Calculated properties

r2SCAN+U predicts that CrSrNaO4 in P2_1/m has a m* of holes at 3° from the a-axis of 6.0 mₑ, a hole effective mass along the b axis of 7.4 mₑ and a hole effective mass at 3 degrees from the direction perpendicular to the ab plane of 18 mₑ.
r2SCAN+rVV10 predicts that Al2SbP in P-4m2 has a valence-band hole effective mass within the ab plane of 0.30 mₑ and a m*_h,∥c of 0.55 mₑ.
r2SCAN+U gives CoAc2CaO6 in P2_1/c a hole effective mass along the b axis of 4.4 mₑ, a hole effective mass along a direction 25° from [101] of 5.2 mₑ and a hole effective mass along a direction 9° from [10−1] of 13 mₑ.
r2SCAN+rVV10 predicts that CdRb4Br6 in R-3c has a valence-band hole effective mass within the ab plane of 5.7 mₑ and a m*_h,∥c of 16 mₑ.
r2SCAN+rVV10 gives Tl2RbCsBr4 in P2/m a hole effective mass along a direction 4° from [101] of 1.8 mₑ, a hole effective mass along the b axis of 2.0 mₑ and a hole effective mass along a direction 3° from [10−1] of 2.2 mₑ.
r2SCAN+rVV10 predicts that NpSc3Tl3Se8 in R-3m has a valence-band hole effective mass within the ab plane of 0.61 mₑ and a m*_h,∥c of 0.17 mₑ.
r2SCAN+rVV10 predicts that CaSr3Br8 in R-3m has a valence-band hole effective mass within the ab plane of 1.8 mₑ and a m*_h,∥c of 0.67 mₑ.
r2SCAN+rVV10 gives FeLa7Br12 in R-3 a m*_h,∥c of 2.5 mₑ.
r2SCAN predicts that RbCuZrSe2S in Cmcm has a hole effective mass along the a axis of 0.25 mₑ, a m*_h,∥c of 0.85 mₑ and a hole effective mass along the b axis of 8.9 mₑ.
r2SCAN gives ZnBeSe2 in Cm a hole effective mass along the b axis of 0.23 mₑ, a hole effective mass at 25 degrees from the direction perpendicular to the ab plane of 0.71 mₑ and an effective mass of holes in the [10−1] direction of 3.8 mₑ.
r2SCAN predicts that Fr3KTe2O8 in P-3m1 has a valence-band hole effective mass within the ab plane of 11 mₑ and a m*_h,∥c of 4.0 mₑ.
r2SCAN predicts that CuBa2NaO4 in P4/mmm has a valence-band hole effective mass within the ab plane of 1.5 mₑ and a m*_h,∥c of 12 mₑ.